DFT-HSE06 run on Al₃N₈Sc₄Y (R3m) finished: theoretical minimum direct band gap = 2.399 eV, orientationally averaged effective hole mass (harmonic average) = 0.431 m₀
DFT-r2SCAN run on Y3PdZn2 (P4/mmm) finished: ρ(300 K) = 35.7 μΩ-cm
DFT-r2SCAN run on LaPtZn₂ (R3m) finished: unit-cell edge length a = 4.425 Å, length of lattice vector c = 15.01 Å, crystal density = 9.098 g/cm^3, average nearest-neighbor distance ⟨dNN⟩ = 2.698 Å
MS-B86bl run on Cu₂NbZr (P4mm) finished: V/N = 16.1 Å³ per atom
DFT-HSE06 run on Au4In2Sn3BiSb2 (I-42m) finished: DOS near EF (about ±0.4 eV) = 0.370 states/eV per atom
DFT-r2SCAN run on Al₆MoTi₄W (C2/m), under uniaxial strain of +0.8% in the [010] direction finished: unit-cell edge length a = 8.124 Å, b lattice parameter = 8.475 Å, length of lattice vector c = 5.821 Å, crystal density = 5.598 g/cm^3, average nearest-neighbor distance ⟨dNN⟩ = 2.695 Å, shortest W–X distance (X in the first shell) = 2.685 Å
PET-OMat-S (machine-learned potential) run on AlMo₃Nb₃Pt (Pmm2) finished: V/N = 16.6 Å³ per atom
HSE06+D3(BJ) run on HfS₂Se₂Zr (P1) finished: theoretical VBM–CBM gap = 1.11 eV